SiGe(110) with a TaCr2 overlayer; r2SCAN; interface energy: 1.11 J/m²
AlN(0001) with a PdIn overlayer; r2SCAN; interface energy: 2.06 J/m²
Si(110) with a Sc5Si3 overlayer, with interfacial H; r2SCAN; interface energy: 0.59 J/m²
diamond(111) with a ScNiGa2 overlayer; r2SCAN; interface energy: 3.31 J/m²